First-principles data

When SrLaMgTaO6 (#7) is calculated with r2SCAN, the density is 6.90 g/cm³, the energy above competing phases is -10 meV/atom and the cohesive energy is 6.65 eV/atom.
We ran HSE06+D3 on Dy2Se3 (Pnma) and found that its density is 8.10 g/cm³ and its energy above competing phases is -86 meV/atom.
Measurements on Ni3Si (Pm-3m) find a density of 7.91 g/cm³ (X-ray). When trinickel silicide (#194) is calculated with r2SCAN, the density is 8.13 g/cm³, the energy above competing phases is 31 meV/atom, the cohesive energy is 5.06 eV/atom and the states at Fermi level is 0.49 per eV per atom.
When TiGeO4 (#109) is calculated with r2SCAN, the density is 5.16 g/cm³, the energy above competing phases is 49 meV/atom and the cohesive energy is 5.82 eV/atom.